At the PBEsol ΔSCF on r²SCAN geometries level, a defect pair of a B-on-N antisite defect and a B-on-N antisite defect in h-boron nitride (at the measured lattice, charge -2, atom: B with 4 B at 1.58 to 1.90 Å, part of the defect) (remark: such values missed their lab check, which had only other elements) shows a core-level B 1s binding-energy shift (relative to the perfect crystal) of -6.44 eV.